First-principles data

Crystal	Space group	Case	Theory	Remark	Result
Si6C5Ge	Pm	N substituting for C (site 3 of 5), 1 in 10	SG4	-	D(E) averaged from about 0.4 eV below to about 0.4 eV above E_F 0.123 states/eV per atom
Sc₃CoIn	P6₃/mmc, no. 194	-	DFT-r2SCAN	-	ΔH_f -0.34 eV/atom
Ga7AlSe5S3	P3m1	neutral Se vacancy (site 1 of 5), 48-atom cell	r2SCAN+D3(BJ)	-	calculated widest band gap in the vicinity of the Fermi level 0.869 eV; calculated gap between the highest occupied and lowest unoccupied levels 0.869 eV
SrCu2As2	P4/nmm	(100) surface, 8.5 Å film	HSE12s	doubtful: it includes the strain energy of another functional's geometry	E_surf 0.82 J/m2
Cs₂SrF₄	I4/mmm, no. 139	Cs-site Tl, 1 out of 10	MN12-SX	-	calculated widest band gap in the vicinity of the Fermi level 5.971 eV; calculated gap between the highest occupied and lowest unoccupied levels 5.971 eV
(001) Ba₅Bi₂O₂ surface	C2/m, no. 12	15.5 Å thick	DFT-PBEsol	-	ionization energy 2.64 eV
AlGa₃P₂Sb₂	Pm, no. 6	-	DFT-r2SCAN	doubtful: the gap is so narrow that the bands may be inverted	orientationally averaged effective hole mass (harmonic average) 0.144 m_0
In₄NPAs₂	P4̄2m, no. 111	neutral As vacancy, 32-atom supercell	DFT-r2SCAN	-	mean outward relaxation of the nearest neighbours around the defect -0.300 Å; maximum atomic displacement in the host lattice 0.486 Å
ScCu9Ga2	C2/m	Zn substituting for Ga, 1 in 6	DFT-r2SCAN	-	D(E) averaged from about 0.4 eV below to about 0.4 eV above E_F 0.445 states/eV per atom
Cs4Na4Tl4Bi3Sb	R3m	-	PET-MAD-S 1.6 (machine-learned potential)	-	Debye temperature derived from elastic moduli 109.0 K
(010) SrAuSbSe₃ surface	P2₁/m, no. 11	6.0 Å thick	rMS-RPBEl	-	calculated E_g (direct) 1.101 eV
WSSe	Pnnm, no. 58	neutral W vacancy, 24-atom supercell	r2SCAN+rVV10	-	calculated gap between the highest occupied and lowest unoccupied levels 0.065 eV